Calculated properties

## the gas-phase dissociative electron attachment e⁻ + S(OH)(OtBu) → S(OtBu) + OH⁻
CCSD(T)//ωB97X-D3(BJ) results
remark: not checked against measurements
thermochemical threshold Eth(0 K): 1.30 eV

## process e⁻ + TaCl4(OH) → TaCl4 + OH⁻ (dissociative attachment, gas phase)
CCSD(T)//ωB97X-D3(BJ) results
remark: not checked against measurements
thermochemical threshold Eth(0 K): 2.60 eV